AM05 gives In3Ti2AlO9 (space group No. 164) a theoretical band-gap energy of 0.00 eV.
PET-OMAD-S (machine-learned potential) gives B5P3As2 (space group No. 160) (uniaxial strain ε = -3% along [0001]) a strain energy per atom of 11.41 meV per atom and a uniaxial stress (tension positive) of -10.08 GPa.
LDA gives Si (space group Pm-3m) a DOS within ~0.2 eV of E_F of 0.426 states/eV per atom and a mean Fermi speed of 13.14 10⁵ m/s.
PBEsol gives PtCuSn2 (space group No. 164) (biaxially strained by -0.8% in the (0001) plane) a theoretical band-gap energy of 0.00 eV.